With transition-state theory on r²SCAN+rVV10 (no better than guessing on published processes), we obtain for the initial uptake of HfCl4 after the inhibitor butyl(dimethylamino)dimethylsilane (100 Pa; a layer with a one-molecule gap in each cell wherever it stays) on bare Cu(111) surface relative to amorphous SiO2 with 4.1 OH nm⁻² (precursor partial pressure 10 Pa) (remark: this method missed its lab check on sticking probabilities; first steps on ideal surfaces, not a film's selectivity; one patch of a glass that a learned potential made; the limits are for a further step that takes 1 s or no time; the slab has a lower form; this approach missed its lab check on selectivity; uptake on Cu(111) is rough; uptake on SiO2 may be too high) a lower bound on log10 of the ratio of uptake rates, Cu(111) to SiO2, at 250 °C of -1.5, a lower bound on log10 of the ratio of uptake rates, Cu(111) to SiO2, at 350 °C of -5.5, an upper limit of log10(R_Cu(111)/R_SiO2) for uptake at 250 °C of 1.2 and an upper limit of log10(R_Cu(111)/R_SiO2) for uptake at 350 °C of 1.7.